Computed values

bare θ-TaN(0001), ending in Ta, surface Ta atom (bonded to 3 N, and to O of the adsorbate; level with the adsorbate-free surface's top heavy atom; one of 6 alike) beside reacted RuO4 (split into Ru (on Ta) and 4 × O (on Ta)), coverage 1.12 per nm²
functional: RPBE ΔSCF on r²SCAN+rVV10 geometries
remark: its lab check passed, but had no case like this; the surface is metastable, as it has a lower form; other products may be lower
Ta 4f7/2 relative binding energy (substrate line set to zero): -0.39 eV

a-Ta2O5 with OH coverage of 4.7 nm⁻², surface Ta atom (bonded to 5 O, and to N of the adsorbate; 3.7 Å below the adsorbate-free surface's top heavy atom) beside the adsorbed product of the step O-Ti(NMe2)3* + H2O → O-Ti(NMe2)2(OH)* + HNMe2 (earlier: Ti(NMe2)4 binds at O-H and loses NMe2 as HNMe2), 0.79 nm⁻² coverage
functional: HSE06 ΔSCF on r²SCAN+rVV10 geometries
remark: its lab check passed, but had no case like this; one small patch, and a learned potential made the glass; the surface is metastable, as it has a lower form; the product may have lower forms; less sure for a transition metal in a compound
Ta 4f7/2 relative binding energy (substrate line set to zero): -0.38 eV